Compound  Space group  System  Theory  Remark  Result
AgNpO4  Cmmm  interstitial He atom (He_i)  r2SCAN  -  He binding energy (one added atom) -0.67 eV; ΔV on adding one He atom 6.9 Å³; difference in total cell magnetic moment (with minus without one interstitial He atom) 0.00 μB
Sr2CaFeSi4O12  C2  interstitial He atom (He_i)  r2SCAN  in a cell of 20 atoms  He binding energy (one added atom) -0.89 eV; ΔV on adding one He atom 3.4 Å³
Sc4P3  I-43d  interstitial He atom (He_i)  r2SCAN  -  He binding energy (one added atom) -2.06 eV; ΔV on adding one He atom 7.8 Å³; difference in total cell magnetic moment (with minus without one interstitial He atom) 1.91 μB
Ca4Ir7As6  Im-3m  interstitial He atom (He_i)  r2SCAN  in a cell of 17 atoms  He binding energy (one added atom) -2.22 eV; ΔV on adding one He atom 8.9 Å³
HfMoO5  C2/c  interstitial He atom (He_i)  r2SCAN  in a cell of 14 atoms  He binding energy (one added atom) -0.17 eV; ΔV on adding one He atom 15.0 Å³
Ca2Y3Ni10Al2  Imm2  interstitial He  r2SCAN  in a cell of 17 atoms  He binding energy (one added atom) -0.88 eV; ΔV on adding one He atom 3.1 Å³
TiO  P-62m  interstitial He atom (He_i)  r2SCAN  -  He binding energy (one added atom) -3.26 eV; ΔV on adding one He atom 5.4 Å³; difference in total cell magnetic moment (with minus without one interstitial He atom) 1.74 μB
ZrPdAs  Pmmn  interstitial He atom (He_i)  r2SCAN  -  He binding energy (one added atom) -2.57 eV; ΔV on adding one He atom 7.3 Å³; difference in total cell magnetic moment (with minus without one interstitial He atom) 0.00 μB
tetragonal scheelite BiVO4  I41/a  interstitial He atom (He_i)  r2SCAN  -  He binding energy (one added atom) -1.08 eV; ΔV on adding one He atom 4.9 Å³; difference in total cell magnetic moment (with minus without one interstitial He atom) 0.00 μB
La3V2N6  I4/mmm  interstitial He atom (He_i)  r2SCAN  -  He binding energy (one added atom) -1.19 eV; ΔV on adding one He atom 4.0 Å³; difference in total cell magnetic moment (with minus without one interstitial He atom) 0.00 μB
Sc4Hf3N8  I4/mmm  interstitial He atom (He_i)  r2SCAN  -  He binding energy (one added atom) -0.70 eV; ΔV on adding one He atom 3.6 Å³; difference in total cell magnetic moment (with minus without one interstitial He atom) 0.00 μB
FePtP6  C2/m  interstitial He atom (He_i)  r2SCAN  in a cell of 16 atoms  He binding energy (one added atom) -0.17 eV; ΔV on adding one He atom 0.6 Å³
YCo3Ge2  P6/mmm  interstitial He atom (He_i)  r2SCAN  -  He binding energy (one added atom) -1.91 eV; ΔV on adding one He atom 3.7 Å³; difference in total cell magnetic moment (with minus without one interstitial He atom) 0.00 μB
Hf2Ta6N9  Amm2  interstitial He atom (He_i)  r2SCAN  -  He binding energy (one added atom) -0.39 eV; ΔV on adding one He atom 1.1 Å³; difference in total cell magnetic moment (with minus without one interstitial He atom) 0.00 μB
La5N4H  C2/m  interstitial He atom (He_i)  r2SCAN  -  He binding energy (one added atom) -1.13 eV; ΔV on adding one He atom 6.2 Å³; difference in total cell magnetic moment (with minus without one interstitial He atom) 0.00 μB
Zr3AlN  Cmcm  interstitial He atom (He_i)  r2SCAN  -  He binding energy (one added atom) -2.63 eV; ΔV on adding one He atom 4.1 Å³; difference in total cell magnetic moment (with minus without one interstitial He atom) 0.00 μB
TaSi4N7  F-43m  interstitial He atom (He_i)  r2SCAN  -  He binding energy (one added atom) -0.10 eV; ΔV on adding one He atom 0.3 Å³; difference in total cell magnetic moment (with minus without one interstitial He atom) 0.00 μB
Zr5AsP3  Cm  interstitial He atom (He_i)  r2SCAN  -  He binding energy (one added atom) -1.42 eV; ΔV on adding one He atom 10.7 Å³; difference in total cell magnetic moment (with minus without one interstitial He atom) 0.00 μB
NaTi3Ru3AlTe  I-4m2  interstitial He atom (He_i)  r2SCAN  -  He binding energy (one added atom) -0.61 eV; ΔV on adding one He atom 7.0 Å³; difference in total cell magnetic moment (with minus without one interstitial He atom) 0.00 μB
RbTa9C9  P4/mmm  interstitial He atom (He_i)  r2SCAN  -  He binding energy (one added atom) -0.84 eV; ΔV on adding one He atom 3.1 Å³; difference in total cell magnetic moment (with minus without one interstitial He atom) 0.00 μB
Lu2(CN2)3  P6322  interstitial He atom (He_i)  r2SCAN  -  He binding energy (one added atom) -0.10 eV; ΔV on adding one He atom 1.9 Å³; difference in total cell magnetic moment (with minus without one interstitial He atom) 0.00 μB
Ti6Rh3Pd4GeAs6  R3  interstitial He  r2SCAN  -  He binding energy (one added atom) -0.70 eV; ΔV on adding one He atom 3.5 Å³; difference in total cell magnetic moment (with minus without one interstitial He atom) 0.00 μB